Compound & System & Functional & Remark & gas-phase electronic contribution to ΔG‡ at 25 °C [kJ/mol] & Continuum solvation contribution to the Gibbs energy of activation at 25 °C [kJ/mol] & ZPE part of the Gibbs barrier (25 °C) [kJ/mol] & Thermal enthalpy component of the free energy barrier at 25 °C [kJ/mol] & ΔG‡ − ΔH‡ at 25 °C (entropic term, −TΔS‡) [kJ/mol] \\
\hline
GeH$_2$(GeH$_3$)-GeH$_3$ + ClO⁻ reaction (aqueous Ge-Ge oxidation, cluster model of Ge) & one-step oxidation, [etchant] = 1 M, 3 extra explicit H2O & ωB97M-V/SMD//B3LYP-D4 & this method missed its lab check; ωB97M-V's barriers for Ge and SiGe are far above those from measured etch rates & 4.5 & 60.3 & 7.6 & -0.8 & 57.5 \\
the aqueous cleavage of the Si-O bond of Si(CH3)3-OSiH3 (a cluster model of a low-k organosilicate) by HF with HCl & 3 further explicit waters, etchant at 1 mol/L, its parts already together, direct path with no adduct & ωB97M-V/SMD//B3LYP-D4 & this method missed its lab check & 7.1 & 14.5 & 6.0 & 1.7 & 50.5 \\
aqueous-phase Ge–H bond breaking by the HF$_2$⁻ ion in GeH(GeH$_3$)$_2$-H (a molecular model of germanium) & no further explicit waters, etchant at 1 mol/L, direct path with no adduct & ωB97M-V/SMD//B3LYP-D4 & this method missed its lab check; with so few waters the separated reactants lie too high, so the etchant seems too reactive; ωB97M-V's barriers for Ge and SiGe are far above those from measured etch rates & 20.3 & 73.1 & -3.2 & 3.0 & 32.1 \\
Si–N bond cleavage by H$_3$PO$_4$ together with H$_3$O⁺ in the silicon nitride cluster model Si(NHSiH$_3$)$_2$(OH)-NHSiH$_3$ in aqueous solution & reactants plus 3 explicit H2O, preformed etchant complex conc. 1 M, associative mechanism & ωB97M-V/SMD//B3LYP-D4 & this method missed its lab check; ωB97M-V's Si-N barriers are far below those from measured etch rates & -29.8 & -7.4 & 14.7 & -0.5 & 58.8 \\
oxidation of the Si–Ge bond in the SiGe cluster model Si(GeH$_3$)(OH)$_2$-GeH$_3$ by ClO⁻ in water & 3 extra explicit H2O, [etchant] = 1 M, multistep oxidation pathway & ωB97M-V/SMD//B3LYP-D4 & this method missed its lab check; ωB97M-V's barriers for Ge and SiGe are far above those from measured etch rates & -99.7 & 65.5 & 12.6 & -3.0 & 64.7 \\
the aqueous cleavage of the Si-O bond of Si(OSiH3)(OH)2-OSiH3 (a cluster model of SiO2) by H3PO4 with H3O⁺ & 3 further explicit waters, etchant at 1 mol/L, its parts already together, associative path & ωB97M-V/SMD//B3LYP-D4 & this method missed its lab check & -11.6 & 0.1 & 9.8 & -6.6 & 73.4 \\
wet-etch step in which NH$_3$ in water breaks the Si-F bond of Si(OH)$_3$-F & 1 M etchant, 3 more waters treated explicitly, associative channel & ωB97M-V/SMD//B3LYP-D4 & this method missed its lab check & -6.0 & 1.1 & 19.1 & -6.8 & 64.0 \\
Ge–H bond cleavage by F⁻ in the germanium cluster model GeH(GeH$_3$)$_2$–H in aqueous solution & 1 further explicit water, etchant at 1 mol/L, direct path with no adduct & ωB97M-V/SMD//B3LYP-D4 & this method missed its lab check; with so few waters the separated reactants lie too high, so the etchant seems too reactive; ωB97M-V's barriers for Ge and SiGe are far above those from measured etch rates & 56.9 & 58.4 & -3.2 & 3.9 & 33.4 \\
Si-H bond cleavage in Si(SiH$_3$)$_3$-H (Si cluster model) by aqueous H$_3$PO$_4$ & 3 extra explicit H2O, [etchant] = 1 M, direct route, no adduct & ωB97M-V/SMD//B3LYP-D4 & this method missed its lab check & 77.6 & 0.6 & -10.6 & 2.8 & 47.2 \\
aqueous cleavage of the Si-N bond of Si(NH2)3-NHSiH3 (a cluster model of silicon nitride) by H2O2 (keeping its O-O bond) & 1 M etchant, 3 more waters treated explicitly, associative channel & ωB97M-V/SMD//B3LYP-D4 & this method missed its lab check; ωB97M-V's Si-N barriers are far below those from measured etch rates & -29.3 & 25.7 & 6.7 & -0.3 & 51.7 \\
Si–O hydrolysis (cluster: SiF$_3$-OSi(OH)F$_2$, model for: SiO$_2$, reagent and solvent: water) & model with 3 extra explicit waters, reacting associatively in pure water & ωB97M-V/SMD//B3LYP-D4 & this method missed its lab check & 20.8 & 14.8 & -8.2 & 0.0 & -1.0 \\
aqueous cleavage of the Ti-N bond of Ti(OOH)(OH)2-NHTi(OH)3 (a cluster model of titanium nitride in peroxide) by OH⁻ & with 3 extra water molecules treated explicitly, 1 mol L⁻¹ etchant, via hydrolysis & ωB97M-V/SMD//B3LYP-D4 & this method missed its lab check; the metal has fewer neighbors than in many solids, so may react far more easily than its film; the metal may hold too few waters; ωB97M-V's barriers on metals are below measured ones; forms with a further bridge, which can be much lower, were left out & -8.2 & 25.1 & -7.4 & -1.5 & 3.5 \\